Simulation summary

hybrid DFT (HSE06) predicts that triclinic ZnThWO<sub>6</sub> (P-1) has a theoretical energy gap of 4.19 eV.
DFT-PBE gives tetragonal Mg<sub>2</sub>NbNi<sub>3</sub>Sb<sub>3</sub> (I-4m2) a density of 6.78 g/cm^3, an E<sub>coh</sub> of 3.98 eV per atom and a DOS(E<sub>F</sub>) of 0.21 per eV per atom.
r²SCAN+D4 gives CuSi2O5 (Imm2) an atomic volume of 14.3 A^3/atom.
DFT (r2SCAN) predicts that cubic RbMnCl<sub>3</sub> has a net spin moment of 0.00 μB/atom.